Simulation summary

Calculations on an O atom (bonded to 2 Si of the surface; accepting an H bond from O) of reacted H2O2 (split into O (on Si), OH (on Si) and H2O (with OH from the slab, with no bond to the surface)) on (OH + H)/Si0.5Ge0.5(100) (Si–OH and Ge–H on each dimer, alternate sides of the row) (adsorbed at a surface density of 0.82 × 10¹⁴ per cm²) with r2SCAN+rVV10 (remark: one random arrangement of the alloy; other products may be lower) yield a shortest bond length O-Si (to the surface) of 1.65 Å, a longest bond length O-Si (to the surface) of 1.67 Å, a hydrogen-bond length from H to its acceptor (accepted from O) of 2.00 Å and a height above the adsorbate-free surface's top heavy atom of -1.5 Å.

With harmonic transition-state theory on optB88-vdW//rev-vdW-DF2, we obtain for CNH* → CN* + H* on the Mo/Si-terminated (110) surface of tetragonal MoSi2 (remark: the same calculation in rev-vdW-DF2 missed its lab check on barriers) a log10 of the forward rate constant in s⁻¹ (200 °C) of 2.6, a log10 of the forward rate constant in s⁻¹ (300 °C) of 4.5, a log10 of the forward rate constant in s⁻¹ (400 °C) of 5.9 and a log10 of the backward rate constant in s⁻¹ (300 °C, per site at unit coverages) of 5.5.

With rev-vdW-DF2//r2SCAN+rVV10, we obtain for tetrakis(tert-butoxo)hafnium adsorbed on a full inhibitor layer of butanal (bound by butanal → C4H7O* + ½ H2; 3.8 per nm²) on clean Ru(0001) surface (A = 1.57 nm² per cell) (remark: not checked against measurements) a molecular adsorption energy (negative if bound) of -0.91 eV.

With LAK + Boltzmann transport with a constant relaxation time, we obtain for Bi2Pd2Ba [P2_1/m, #11] (r²SCAN meta-GGA geometry, axes labelled c, a, b from longest to shortest) (remark: the same calculation in r2SCAN missed its lab check on Hall coefficients for a constant mean free path; without dispersion, so weakly bound layers or chains may lie too far apart; so anisotropic that a polycrystal's value can lie far from the mean) an ordinary weak-field Hall coefficient at 295 K (negative if electron-like) (averaged over directions) of 3.08 ×10⁻¹⁰ m³/C.

With DD-r2SCAN, we obtain for the carbon–fluorine complex (C_Si–F_O) in low quartz (silica) (lowest-energy configuration for each charge state) (remark: not checked against measurements) a relaxation volume (charge +1, Fermi level at the valence band top) of -19.0 Å³, a relaxation volume (charge +1, Fermi level at the conduction band bottom) of 1.6 Å³, a slope of the formation energy with tensile biaxial strain in the (001) plane (charge +1, Fermi level at the valence band top) of 91 meV/%, a slope of the formation energy with tensile strain under uniaxial stress along [100] (charge +1, Fermi level at the valence band top, minimum over orientations) of 16 meV/% and a slope of the formation energy with tensile strain under uniaxial stress along [100] (charge +1, Fermi level at the valence band top, maximum over orientations) of 83 meV/%.

With ωB97M-V//ωB97X-D3(BJ), we obtain for dissociative ionization of gas-phase IF2 by electron impact to give IF⁺ + F + 2e⁻ (remark: not checked against measurements) a thermochemical threshold energy at 0 K of 12.44 eV.

With DFT (r2SCAN), we obtain for H interstitial close to the Si(110)/SiO2 interface (amorphous SiO2 layer, 5.2 Å away from interface 2, bonded to 1 oxygen when the charge is +1 and to 1 silicon when it is -1) (remark: one site in one model; a metastable level in HSE06; a lower state of another sort isn't counted; the same calculation in HSE06 missed its lab check) a transition level above valence band of Si (0/-1) of 0.35 eV.

With hybrid DFT (HSE06), we obtain for a threefold-coordinated Ga with a dangling bond, bonded to two As and one O, near the interface of Al2O3 on the cation-terminated In0.5Ga0.5As(001) surface (0.5 Å into the In0.5Ga0.5As from interface 2, the lower cation-terminated (001) face of In0.5Ga0.5As against Al2O3, total charge 0, reaction: Ga-H → bare Ga + H in a nearby bond) (remark: one path at one site in one model; the bonds that change differ from those named; not checked against measurements) a forward barrier of 1.17 eV.

Calculations on a Br atom (in Br3Hf; bonded to Hf) of reacted HfBr4 (split into Br3Hf (on Hf and O) and Br (on Hf)) on hydroxylated monoclinic HfO2(-111), with 2.3 terminal OH and 2.3 bridging OH per nm² (coverage 0.76 per nm²) with HSE06 ΔSCF on r2SCAN+rVV10 geometries (remark: not checked against measurements; other products may be lower) yield a core-level Br 3d5/2 binding-energy shift (relative to Br bonded to Hf in gaseous HfBr4) of -2.17 eV.

Calculations on a Ti atom (bonded to 1 H at 1.98 Å and 5 N at 2.02 to 2.17 Å; bonded to the added H; in the electrode's outer plane) at H on O's site (1.8 Å into the amorphous Al2O3 from the electrode's outer plane) in a stack of TiN(001)/amorphous Al2O3/TiN(001) with an excess of 5.2 O atoms nm⁻² with DFT (r2SCAN) (remark: one small model of the interface; the stack has a lower, rebuilt form) yield a Bader charge of Ti (ground state) of 1.92 e.

With PBEsol at r2SCAN's lattice, we obtain for the fluorine–fluorine complex (F_N–F_N) in wurtzite gallium nitride [P6_3mc, #186] (charge +2, C1 symmetry, local vibrational mode: the highest of 2, in a phonon gap) (remark: its lab check passed, but had no case like this) a harmonic wavenumber of 363 cm-1.

Calculations on a surface O atom (bonded to Ir, and to Si of the adsorbate; 0.8 Å above the adsorbate-free surface's top heavy atom) beside reacted SiCl4 (split into Cl3Si (on Ir and O) and Cl (on Ir)) on Ir(111)-(2×2)-O (θ = 1/4, fcc sites) (adsorbed at a surface density of 0.98 × 10¹⁴ per cm²) with PBEsol ΔSCF on r2SCAN+rVV10 geometries (remark: its lab check passed, but had no case like this; other products may be lower) yield a core-level O 1s binding energy (from the Fermi level, calibrated to one measured line) of 530.06 eV.

Calculations on a surface Ni atom (bonded to H and 4 Si, and to Al of the adsorbate; 0.2 Å above the adsorbate-free surface's top heavy atom) beside intact adsorbed AlH3(NMe3) on NiSi(010) (clean surface, Pnma indexing, b = shortest axis) (adsorbed at a surface density of 0.89 × 10¹⁴ per cm²) with r2SCAN on r2SCAN+rVV10 geometries (remark: the thin slab distorts; the surface is metastable, as it has a lower form; at best metastable, as a reacted form is lower) yield a Bader charge of Ni (ground state) of -0.61 e and a Bader charge of Ni (with the core hole, counting its charge) of -0.17 e.

With rev-vdW-DF2, we obtain for β-platinum(II) iodide a highest phonon frequency, without LO-TO splitting of 191 cm-1, a zero-point energy of 0.019 eV/atom and a vibrational entropy at 298 K per mole of formula units of 142.7 J/(mol K).

With HSE06 on r2SCAN geometries, we obtain for an H atom (neighbours In at 1.78 Å (which has 5 O), Zn at 1.89 Å (3 O); nearest O at 2.53 and 2.66 Å) at an O vacancy holding two H (charge 0; as two H on metals; the missing O was bonded to 2 In and 1 Ga; nearest metals Ga at 1.8 Å, In at 2.3 Å, Zn at 2.8 Å, In at 2.9 Å and Zn at 3.5 Å) in InGaZnO4 (amorphous, quench rate = 270 K/ps) (remark: such values missed their lab check, which had only other elements; a learned potential made the glass; includes a lasting rearrangement of the glass) a quadrupole coupling C_Q of ²H of 0.063 MHz and a field-gradient asymmetry η of 0.13.

Calculations on the reaction Ti(CH3CH(CH3)O)2* → Ti(CH3CH(CH3)O)* + CH3CH(CH3)O* on Al-terminated γ-TiAl(110) with r2SCAN+rVV10//rev-vdW-DF2 (remark: this method puts whole depositions too far uphill; the energy of spin polarization is rev-vdW-DF2's; the slab's lower magnetic state isn't used) yield a reaction energy (each species adsorbed separately) of 0.90 eV.